Relaxed structures from a DFT study of Cu on Zn's site at the Se core of the 30° Shockley partial in ZnSe (F-43m)

They can include metastable forms and reference structures, such as a clean host or a free molecule. Learned potentials proposed many of the starting structures, and made any amorphous part.

The defect in the dipole's cell (CuSe288Zn287, charge -1), relaxed in r2SCAN:
576
Lattice="21.4935 -19.6491 0.9503 20.2659 19.6491 -1.1305 0 0 16.0278" pbc="T T T"
Se 11.008 9.378 -0.539
Zn 27.242 10.271 -0.523
Se 27.242 12.691 -0.485
Se 15.691 6.112 -0.381
Se 22.666 6.134 -0.351
Zn 24.956 6.981 -0.413
Se 17.989 9.385 -0.38
Se 24.941 9.416 -0.431
Zn 13.329 10.175 -0.44
Zn 20.302 10.211 -0.377
Se 13.356 12.656 -0.437
Se 20.315 12.663 -0.355
Zn 15.686 13.458 -0.365
Zn 22.635 13.505 -0.387
Zn 22.721 3.689 -0.269
Zn 17.997 6.925 -0.347
Se 22.668 15.949 -0.319
Zn 18.077 16.757 -0.272
Se 25.249 -0.424 -0.069
Zn 13.652 0.356 -0.056
Zn 20.608 0.407 -0.084
Zn 27.49 0.466 -0.092
Se 11.417 -0.42 0.012
Se 16.162 -3.691 0.145
Se 23.12 -3.683 0.094
Zn 18.443 -2.864 0.083
Zn 25.426 -2.883 0.122
Se 27.865 -6.949 0.248
Se 30.203 -3.629 0.231
Se 13.919 -6.967 0.326
Zn 30.186 -6.137 0.323
Zn 11.531 -2.799 0.288
Zn 9.294 -6.116 0.541
Se 9.271 -3.718 0.614
Zn 32.555 -2.919 0.571
Se 37.23 -3.723 0.658
Zn 4.737 -2.842 0.747
Se 39.684 -0.43 0.803
Se 4.816 -0.401 0.854
Se 32.766 -0.42 0.851
Zn 37.412 0.413 0.854
Cu 9.267 0.331 0.99
Zn 2.56 0.422 0.952
Se 37.58 2.861 1.056
Zn 5.14 3.661 1.194
Zn 33.083 3.796 1.2
Se 33.068 6.209 1.268
Zn 30.742 0.67 1.401
Se 9.816 2.721 1.378
Zn 7.526 6.891 1.395
Se 30.754 3.034 1.45
Se 12.169 6.05 1.532
Zn 28.412 7.037 1.457
Se 28.41 9.455 1.468
Zn 26.092 13.528 1.53
Zn 12.119 3.521 1.573
Se 26.133 6.161 1.587
Zn 14.474 6.88 1.609
Se 14.495 9.363 1.57
Se 21.468 9.396 1.624
Zn 16.812 10.181 1.621
Zn 23.775 10.236 1.579
Se 16.839 12.648 1.638
Se 23.777 12.673 1.607
Se 16.955 2.849 1.722
Se 23.9 2.858 1.744
Zn 19.244 3.668 1.744
Zn 26.159 3.728 1.661
Se 19.187 6.123 1.663
Zn 21.486 6.949 1.651
Zn 19.164 13.476 1.653
Se 19.21 15.933 1.723
Zn 21.545 16.778 1.698
Se 21.79 -0.42 1.935
Se 28.709 -0.409 1.937
Zn 17.138 0.396 1.914
Zn 24.064 0.415 1.917
Se 14.882 -0.426 1.964
Se 24.254 -16.769 2.106
Zn 19.644 -15.947 2.132
Se 19.63 -3.683 2.096
Se 26.64 -3.676 2.146
Zn 14.961 -2.862 2.138
Zn 21.926 -2.871 2.084
Se 19.703 -13.495 2.206
Se 26.664 -13.507 2.224
Zn 22.033 -12.676 2.188
Se 22.044 -10.217 2.21
Zn 17.416 -9.387 2.247
Zn 24.368 -9.413 2.227
Se 17.385 -6.948 2.227
Se 24.356 -6.946 2.191
Zn 26.676 -6.154 2.236
Zn 19.688 -6.131 2.179
Zn 28.961 -2.899 2.191
Zn 15.126 -12.64 2.29
Se 29.018 -10.259 2.316
Se 15.106 -10.212 2.325
Se 31.353 -6.954 2.347
Zn 12.747 -6.124 2.33
Se 12.7 -3.716 2.278
Zn 31.339 -9.451 2.4
Zn 10.461 -9.379 2.478
Se 10.447 -6.965 2.524
Zn 33.689 -6.187 2.511
Se 33.733 -3.702 2.577
Zn 8.143 -2.747 2.624
Se 5.839 -3.702 2.732
Zn 36.088 -2.907 2.665
Se 36.23 -0.438 2.843
Zn 40.86 0.416 2.816
Se 1.374 -0.413 2.944
Zn 6.06 0.341 2.874
Zn 33.99 0.461 2.877
Se 8.259 -0.423 2.981
Zn 36.478 3.716 3.072
Se 6.263 2.841 3.2
Se 34.15 2.886 3.182
Zn 8.673 3.502 3.348
Zn 31.912 7.029 3.289
Se 8.67 6.045 3.407
Se 29.592 6.235 3.447
Zn 29.554 3.83 3.47
Zn 10.986 6.868 3.508
Se 11.004 9.369 3.466
Zn 27.241 10.269 3.483
Se 27.24 12.69 3.519
Se 13.428 2.797 3.621
Se 15.687 6.103 3.622
Zn 24.956 6.98 3.595
Se 17.988 9.381 3.627
Se 24.94 9.415 3.576
Zn 13.325 10.171 3.564
Zn 20.3 10.209 3.629
Se 13.354 12.653 3.569
Zn 15.685 13.457 3.641
Zn 22.635 13.503 3.618
Se 27.335 2.89 3.67
Zn 15.713 3.631 3.696
Zn 22.721 3.688 3.739
Se 22.666 6.133 3.657
Zn 17.993 6.92 3.657
Se 20.315 12.662 3.652
Se 22.667 15.947 3.69
Zn 18.076 16.757 3.734
Se 11.454 -0.524 3.849
Se 20.44 2.854 3.762
Se 18.329 -0.418 3.937
Se 25.25 -0.425 3.938
Zn 20.604 0.406 3.923
Zn 27.491 0.466 3.915
Zn 13.649 0.323 3.975
Se 20.768 -16.778 4.127
Zn 23.114 -15.954 4.11
Se 16.156 -3.687 4.148
Se 23.121 -3.684 4.101
Zn 18.44 -2.864 4.09
Zn 25.427 -2.885 4.129
Se 23.174 -13.491 4.188
Zn 18.57 -12.665 4.218
Zn 25.515 -12.692 4.219
Se 18.569 -10.219 4.245
Se 25.53 -10.218 4.236
Zn 20.886 -9.402 4.214
Se 20.864 -6.948 4.185
Zn 16.209 -6.123 4.231
Zn 23.175 -6.144 4.187
Se 30.203 -3.628 4.238
Se 16.248 -13.493 4.281
Zn 13.944 -9.386 4.337
Zn 27.861 -9.429 4.302
Se 13.916 -6.963 4.328
Se 27.864 -6.942 4.255
Zn 30.187 -6.135 4.331
Zn 11.567 -2.846 4.329
Se 11.629 -10.202 4.464
Zn 9.292 -6.121 4.548
Se 9.273 -3.723 4.601
Zn 32.555 -2.919 4.579
Se 37.229 -3.724 4.664
Zn 4.734 -2.845 4.748
Se 39.685 -0.43 4.808
Se 4.789 -0.402 4.878
Se 32.766 -0.42 4.859
Zn 37.412 0.413 4.86
Zn 2.536 0.425 4.967
Se 37.581 2.861 5.064
Zn 5.12 3.675 5.178
Zn 33.083 3.796 5.207
Se 33.067 6.209 5.275
Zn 30.741 0.67 5.408
Se 9.889 2.773 5.431
Zn 7.515 6.906 5.374
Se 30.753 3.034 5.457
Se 12.181 6.081 5.536
Zn 28.412 7.035 5.464
Se 28.409 9.453 5.474
Zn 26.098 13.524 5.535
Zn 12.2 3.587 5.577
Se 26.133 6.16 5.594
Zn 14.493 6.893 5.612
Se 14.498 9.371 5.576
Se 21.468 9.397 5.631
Zn 16.816 10.184 5.626
Zn 23.776 10.238 5.586
Se 16.839 12.65 5.644
Se 23.781 12.677 5.613
Zn 10.209 0.274 5.696
Se 16.949 2.849 5.725
Zn 19.241 3.667 5.749
Zn 26.159 3.728 5.668
Se 19.185 6.122 5.669
Zn 21.485 6.949 5.658
Zn 19.164 13.476 5.659
Se 19.207 15.932 5.729
Zn 21.54 16.777 5.703
Se 23.9 2.857 5.751
Se 21.79 -0.42 5.941
Se 28.71 -0.409 5.944
Zn 17.145 0.399 5.928
Zn 24.064 0.414 5.923
Se 14.887 -0.431 5.99
Se 24.243 -16.766 6.115
Zn 19.645 -15.947 6.138
Se 19.63 -3.684 6.101
Zn 21.926 -2.872 6.09
Se 19.704 -13.496 6.214
Se 26.656 -13.499 6.228
Zn 22.033 -12.677 6.196
Se 22.044 -10.217 6.218
Zn 24.368 -9.414 6.235
Se 17.385 -6.949 6.231
Se 24.356 -6.947 6.2
Zn 26.676 -6.156 6.247
Zn 19.688 -6.132 6.185
Se 26.64 -3.677 6.155
Zn 14.98 -2.868 6.155
Zn 28.961 -2.899 6.199
Zn 15.125 -12.64 6.296
Se 29.016 -10.252 6.316
Se 15.105 -10.211 6.331
Zn 17.416 -9.388 6.253
Zn 12.755 -6.149 6.348
Se 12.72 -3.737 6.308
Zn 31.34 -9.455 6.405
Se 31.353 -6.957 6.354
Zn 10.462 -9.387 6.484
Se 10.449 -6.972 6.528
Zn 33.689 -6.188 6.518
Se 33.733 -3.703 6.584
Zn 8.174 -2.857 6.63
Se 5.845 -3.697 6.737
Zn 36.088 -2.908 6.672
Se 36.231 -0.439 6.85
Zn 40.849 0.417 6.826
Se 8.207 -0.441 6.916
Zn 5.977 0.434 6.864
Zn 33.99 0.461 6.884
Se 1.361 -0.414 6.957
Zn 36.478 3.716 7.079
Se 6.273 2.881 7.193
Se 34.15 2.886 7.189
Zn 31.912 7.027 7.297
Zn 8.675 3.609 7.369
Se 8.664 6.099 7.401
Zn 29.554 3.829 7.477
Se 29.592 6.234 7.454
Zn 10.999 6.873 7.527
Se 11.006 9.371 7.475
Zn 27.241 10.267 7.49
Se 27.239 12.69 7.527
Se 13.441 2.824 7.636
Se 15.688 6.108 7.632
Zn 24.956 6.98 7.601
Se 17.987 9.383 7.634
Se 24.94 9.415 7.583
Zn 13.328 10.172 7.573
Zn 20.3 10.209 7.637
Se 13.354 12.653 7.577
Zn 15.685 13.456 7.649
Zn 22.634 13.502 7.626
Se 27.335 2.889 7.677
Zn 15.739 3.641 7.712
Zn 22.72 3.688 7.745
Se 22.665 6.133 7.663
Zn 17.996 6.922 7.667
Se 20.314 12.662 7.658
Se 22.666 15.947 7.694
Zn 18.075 16.756 7.742
Se 20.439 2.854 7.767
Se 11.442 -0.471 7.91
Se 18.335 -0.42 7.945
Se 25.25 -0.424 7.945
Zn 20.609 0.407 7.93
Zn 27.491 0.466 7.922
Zn 13.678 0.379 7.976
Se 20.766 -16.778 8.136
Zn 23.111 -15.952 8.122
Se 23.121 -3.684 8.108
Zn 18.448 -2.866 8.098
Zn 25.426 -2.884 8.136
Se 23.174 -13.49 8.198
Zn 18.568 -12.665 8.224
Zn 25.516 -12.694 8.233
Se 25.53 -10.221 8.245
Zn 20.884 -9.402 8.221
Se 20.863 -6.948 8.192
Zn 16.215 -6.129 8.239
Zn 23.173 -6.143 8.194
Se 16.166 -3.694 8.16
Se 30.203 -3.63 8.245
Se 16.247 -13.493 8.288
Se 18.568 -10.218 8.252
Zn 13.946 -9.393 8.347
Zn 27.864 -9.44 8.315
Se 13.922 -6.97 8.344
Se 27.864 -6.95 8.264
Zn 30.186 -6.138 8.338
Zn 11.545 -2.858 8.304
Se 11.629 -10.203 8.472
Zn 9.296 -6.142 8.551
Se 9.273 -3.733 8.621
Zn 32.554 -2.92 8.586
Se 37.228 -3.725 8.672
Zn 4.732 -2.85 8.758
Se 39.68 -0.431 8.819
Se 4.802 -0.403 8.868
Se 32.767 -0.421 8.865
Zn 37.408 0.413 8.869
Zn 2.542 0.425 8.966
Zn 9.404 0.269 9.064
Se 37.579 2.861 9.071
Zn 5.133 3.665 9.211
Zn 33.083 3.796 9.214
Se 33.068 6.208 9.283
Zn 30.742 0.669 9.415
Se 9.818 2.758 9.384
Zn 7.524 6.883 9.417
Se 30.754 3.033 9.464
Se 12.164 6.041 9.548
Zn 28.413 7.036 9.471
Se 28.41 9.454 9.481
Zn 26.09 13.516 9.547
Zn 12.171 3.523 9.605
Se 26.133 6.16 9.601
Zn 14.474 6.875 9.624
Se 14.492 9.357 9.584
Se 21.466 9.395 9.638
Zn 16.81 10.177 9.635
Zn 23.773 10.233 9.594
Se 23.775 12.671 9.621
Se 16.954 2.848 9.737
Zn 26.159 3.728 9.675
Se 19.186 6.121 9.676
Zn 21.486 6.947 9.665
Se 16.837 12.645 9.652
Zn 19.162 13.473 9.667
Se 19.208 15.931 9.736
Zn 21.542 16.776 9.712
Se 23.9 2.858 9.757
Zn 19.245 3.666 9.758
Se 21.792 -0.421 9.948
Zn 17.139 0.396 9.928
Zn 24.065 0.415 9.931
Se 14.876 -0.428 9.982
Se 28.71 -0.409 9.951
Se 24.252 -16.768 10.121
Zn 19.642 -15.947 10.147
Se 19.632 -3.684 10.111
Zn 21.928 -2.872 10.099
Se 19.702 -13.495 10.221
Se 26.661 -13.508 10.24
Zn 22.03 -12.675 10.204
Se 22.043 -10.216 10.225
Zn 24.366 -9.412 10.242
Se 17.387 -6.95 10.241
Se 24.355 -6.946 10.206
Zn 19.689 -6.132 10.193
Se 26.64 -3.676 10.161
Zn 14.969 -2.868 10.152
Zn 28.961 -2.899 10.205
Zn 15.126 -12.641 10.305
Se 29.018 -10.267 10.331
Se 15.106 -10.213 10.341
Zn 17.417 -9.389 10.261
Zn 26.675 -6.154 10.251
Zn 12.75 -6.128 10.348
Se 12.702 -3.714 10.303
Zn 31.338 -9.456 10.414
Se 31.352 -6.959 10.361
Zn 10.463 -9.383 10.492
Se 10.449 -6.968 10.538
Zn 33.688 -6.189 10.525
Se 33.732 -3.704 10.591
Zn 8.14 -2.825 10.64
Se 5.828 -3.71 10.746
Zn 36.087 -2.909 10.679
Zn 40.855 0.416 10.83
Se 36.229 -0.439 10.858
Zn 6.02 0.359 10.882
Zn 33.989 0.461 10.892
Se 8.228 -0.469 10.987
Se 1.369 -0.415 10.958
Zn 36.478 3.716 11.087
Se 6.268 2.836 11.214
Se 34.149 2.886 11.196
Zn 31.912 7.03 11.304
Zn 8.68 3.478 11.421
Se 8.672 6.024 11.422
Zn 29.554 3.83 11.484
Se 29.592 6.235 11.461
Zn 10.986 6.862 11.533
Se 11.003 9.362 11.48
Zn 27.241 10.266 11.498
Se 27.239 12.687 11.535
Se 13.431 2.797 11.648
Se 15.686 6.103 11.638
Zn 24.956 6.979 11.608
Se 17.986 9.381 11.641
Se 24.939 9.414 11.59
Zn 13.324 10.168 11.579
Zn 20.299 10.208 11.644
Se 13.353 12.65 11.583
Zn 22.633 13.501 11.635
Se 27.335 2.89 11.684
Zn 15.718 3.632 11.715
Se 22.666 6.133 11.671
Zn 17.993 6.919 11.672
Se 20.313 12.661 11.665
Zn 15.684 13.455 11.655
Se 22.664 15.945 11.703
Zn 18.076 16.756 11.748
Se 20.44 2.854 11.775
Zn 22.721 3.688 11.753
Se 11.429 -0.498 11.896
Se 18.33 -0.418 11.947
Zn 20.605 0.406 11.934
Zn 27.492 0.466 11.928
Se 25.251 -0.425 11.952
Zn 13.64 0.316 11.994
Se 20.768 -16.779 12.141
Zn 23.112 -15.954 12.128
Se 23.122 -3.684 12.116
Zn 18.44 -2.865 12.103
Zn 25.427 -2.884 12.144
Se 23.173 -13.491 12.203
Zn 18.569 -12.665 12.233
Zn 25.512 -12.692 12.238
Se 25.529 -10.219 12.25
Zn 20.885 -9.402 12.229
Se 20.864 -6.948 12.2
Zn 16.21 -6.124 12.245
Zn 23.174 -6.144 12.202
Se 16.156 -3.688 12.163
Se 16.247 -13.494 12.296
Se 18.569 -10.219 12.26
Zn 27.861 -9.431 12.316
Se 13.915 -6.96 12.346
Se 27.863 -6.944 12.268
Zn 30.186 -6.137 12.345
Se 30.203 -3.629 12.252
Zn 11.558 -2.83 12.348
Zn 13.943 -9.384 12.352
Se 11.629 -10.201 12.479
Zn 9.292 -6.128 12.564
Se 9.272 -3.729 12.621
Zn 32.554 -2.919 12.593
Se 37.229 -3.726 12.678
Zn 4.73 -2.85 12.774
Se 39.685 -0.431 12.824
Se 4.796 -0.406 12.887
Se 32.766 -0.42 12.873
Zn 37.412 0.412 12.875
Zn 2.541 0.423 12.975
Se 37.581 2.861 13.078
Zn 5.126 3.668 13.211
Zn 33.082 3.797 13.221
Se 33.067 6.209 13.289
Zn 30.741 0.67 13.423
Zn 7.52 6.899 13.394
Se 9.901 2.753 13.469
Se 30.753 3.034 13.471
Zn 28.412 7.036 13.478
Se 28.41 9.454 13.489
Zn 12.199 3.591 13.614
Se 12.183 6.085 13.555
Se 26.133 6.16 13.608
Zn 14.494 6.895 13.631
Se 14.499 9.373 13.591
Se 21.467 9.396 13.645
Zn 16.816 10.185 13.641
Zn 23.774 10.236 13.601
Se 23.778 12.674 13.628
Zn 26.095 13.521 13.554
Se 16.951 2.851 13.741
Zn 26.159 3.728 13.682
Se 19.185 6.123 13.683
Zn 21.485 6.948 13.672
Se 16.84 12.651 13.658
Zn 19.164 13.477 13.674
Se 19.209 15.933 13.743
Zn 21.542 16.778 13.72
Se 23.901 2.858 13.765
Zn 19.242 3.668 13.764
Zn 10.319 0.25 13.88
Zn 17.147 0.401 13.939
Zn 24.064 0.415 13.937
Se 14.892 -0.432 13.994
Se 21.789 -0.42 13.954
Se 28.709 -0.409 13.958
Se 24.248 -16.769 14.127
Se 19.63 -3.683 14.115
Zn 21.925 -2.871 14.104
Zn 19.645 -15.948 14.154
Se 19.704 -13.496 14.228
Se 26.659 -13.504 14.239
Zn 22.033 -12.677 14.212
Se 22.044 -10.217 14.232
Se 17.385 -6.948 14.246
Se 24.356 -6.947 14.214
Zn 19.687 -6.131 14.199
Se 26.64 -3.677 14.169
Zn 14.972 -2.866 14.168
Zn 28.961 -2.899 14.213
Zn 15.125 -12.639 14.31
Se 29.017 -10.256 14.327
Se 15.105 -10.211 14.345
Zn 17.415 -9.387 14.267
Zn 24.368 -9.414 14.25
Zn 26.676 -6.156 14.26
Se 12.711 -3.723 14.323
Zn 31.34 -9.455 14.419
Se 31.353 -6.957 14.367
Zn 12.749 -6.134 14.362
Zn 10.461 -9.382 14.5
Se 10.447 -6.968 14.546
Zn 33.689 -6.189 14.532
Se 33.733 -3.703 14.598
Zn 36.089 -2.908 14.686
Zn 8.164 -2.834 14.657
Se 5.841 -3.705 14.754
Zn 40.857 0.416 14.839
Se 8.214 -0.451 14.914
Se 36.231 -0.439 14.864
Zn 6.013 0.432 14.88
Zn 33.991 0.461 14.898
Se 1.369 -0.414 14.969
Zn 36.478 3.717 15.093
Se 6.287 2.881 15.21
Se 34.15 2.887 15.203
Zn 31.912 7.029 15.311
Zn 8.706 3.596 15.427
Se 8.667 6.101 15.414
Zn 29.554 3.83 15.491
Se 29.592 6.235 15.468
Zn 10.997 6.878 15.547
Se 13.444 2.824 15.653
Se 27.335 2.89 15.691
Zn 15.731 3.643 15.727
Se 20.44 2.855 15.781
Se 18.335 -0.418 15.957
Se 20.769 -16.778 16.149
Zn 23.115 -15.954 16.137
Se 23.177 -13.492 16.211
Zn 18.569 -12.665 16.239
Zn 25.52 -12.696 16.246
Zn 20.884 -9.401 16.235
Se 20.862 -6.948 16.206
Zn 23.173 -6.143 16.208
Se 16.247 -13.492 16.302
Se 18.568 -10.218 16.266
Se 25.531 -10.221 16.258
Zn 27.865 -9.439 16.326
Zn 16.212 -6.125 16.252
Zn 13.944 -9.39 16.36
Se 11.628 -10.202 16.487
